Calculated properties

Task: estimate the rev-vdW-DF2 result for the reaction Ti(N(CH3)2)3(Cp)* → Ti(N(CH3)2)2(Cp)* + N(CH3)2* on Si-terminated C54-TiSi2(111).
Answer: Ti-N distance in the transition state (breaking bond) 3.38 Å, magnitude of the transition state's imaginary frequency (rigid slab) 39 cm-1, net Bader charge on the adsorbate in the transition state -0.22 e and zero-point correction to the forward barrier -0.03 eV

Task: estimate the rev-vdW-DF2 result for the reaction Ti(N(CH3)2)2(NH2)* → Ti(N(CH3)2)2* + NH2* on N/Ti-terminated TiN(100).
Answer: Ti-N distance in the transition state (breaking bond) 3.31 Å, magnitude of the transition state's imaginary frequency (rigid slab) 103 cm-1, net Bader charge on the adsorbate in the transition state -0.54 e and zero-point correction to the forward barrier -0.01 eV

Task: estimate the rev-vdW-DF2 result for the reaction Ti(N(CH3)2)Cl* → TiCl* + N(CH3)2* on Al-terminated γ-TiAl(110).
Answer: Ti-N distance in the transition state (breaking bond) 2.88 Å, magnitude of the transition state's imaginary frequency (rigid slab) 118 cm-1, net Bader charge on the adsorbate in the transition state -0.76 e and zero-point correction to the forward barrier -0.04 eV

Q: What does rev-vdW-DF2 give for the reaction Ti(CH3NCH2)(N(CH3)2)* → Ti(N(CH3)2)* + CH3NCH2* on Al-terminated Al3Ti(110) (remark: the program warned about an electronic state)?
A: The Ti-N distance in the transition state (breaking bond) is 3.71 Å, the magnitude of the transition state's imaginary frequency (rigid slab) is 83 cm-1, the net Bader charge on the adsorbate in the transition state is -1.43 e and the zero-point correction to the forward barrier is -0.01 eV.

Q: What does rev-vdW-DF2 give for the reaction Ti(CH3NCH2)* → Ti* + CH3NCH2* on Si-terminated TiSi(210) (axes b < c < a)?
A: The Ti-N distance in the transition state (breaking bond) is 3.20 Å, the magnitude of the transition state's imaginary frequency (rigid slab) is 78 cm-1, the net Bader charge on the adsorbate in the transition state is -0.27 e and the zero-point correction to the forward barrier is -0.05 eV.